Simulation summary

formula, symmetry, theory, result
Al₃Fe₅W₂, R-3m, r2SCAN meta-GGA, cell volume per atom 13 Å³ per atom
HgMnF6, R-3, r2SCAN+rVV10, cell volume per atom 13 Å³ per atom
VW8, I4/mmm, r2SCAN meta-GGA, cell volume per atom 16 Å³ per atom
HgPd₂Co, I4/mmm, GGA-PBEsol, magnetic moment per atom 0.6 μB per atom